DFT results

Calculations on ZrMoGe (I4/mmm) with r²SCAN yield a ρ of 8.11 g/cm^3, a decomposition energy ΔEd (compound minus competing phases) of 36 meV/atom, a cohesive energy of 5.68 eV per atom and a DOS at the Fermi level of 0.55 per eV per atom.
Calculations on orthorhombic BeSiO3 (#72) with r²SCAN yield a ρ of 2.69 g/cm^3, a decomposition energy ΔEd (compound minus competing phases) of 28 meV/atom and a cohesive energy of 6.38 eV per atom.
Calculations on hexagonal Sc3B5C (#189) with r²SCAN yield a ρ of 3.84 g/cm^3, a decomposition energy ΔEd (compound minus competing phases) of -12 meV/atom, a cohesive energy of 6.48 eV per atom and a DOS at the Fermi level of 0.26 per eV per atom.
Calculations on Ba2AlS3Cl (P21/m) with PBE yield a ρ of 3.32 g/cm^3, a decomposition energy ΔEd (compound minus competing phases) of 98 meV/atom and a cohesive energy of 4.40 eV per atom.
With PBE, we obtain for CaCu5-type Co5La a ρ of 8.25 g/cm^3, a decomposition energy ΔEd (compound minus competing phases) of 41 meV/atom, a cohesive energy of 4.90 eV per atom and a DOS at the Fermi level of 1.77 per eV per atom. Measurements on it find a density of 8.05 g/cm³ (CaCu5 type).
With PBE, we obtain for tetragonal GaZnRh4V2 (#123) a ρ of 9.72 g/cm^3, a decomposition energy ΔEd (compound minus competing phases) of 50 meV/atom, a cohesive energy of 5.12 eV per atom and a DOS at the Fermi level of 1.29 per eV per atom.
Calculations on CoVF8 (C2/c) with r²SCAN+U yield a ρ of 2.94 g/cm^3 and a decomposition energy ΔEd (compound minus competing phases) of 7 meV/atom.
With PBE, we obtain for trigonal Si9H (#164) a ρ of 2.07 g/cm^3, a decomposition energy ΔEd (compound minus competing phases) of 17 meV/atom and a cohesive energy of 4.31 eV per atom.
Calculations on orthorhombic Ni3Li2S4 (#69) with PBE yield a ρ of 2.80 g/cm^3, a decomposition energy ΔEd (compound minus competing phases) of 82 meV/atom and a cohesive energy of 3.92 eV per atom.
With rev-vdW-DF2, we obtain for monoclinic TaTeSe (#8) a ρ of 8.74 g/cm^3, a decomposition energy ΔEd (compound minus competing phases) of 21 meV/atom and a DOS at the Fermi level of 0.84 per eV per atom.
Calculations on orthorhombic LiBOF2 (#36) with PBE yield a ρ of 2.14 g/cm^3 and a cohesive energy of 5.41 eV per atom.
Calculations on orthorhombic SrCs2F4 (#63) with PBEsol yield a ρ of 4.36 g/cm^3.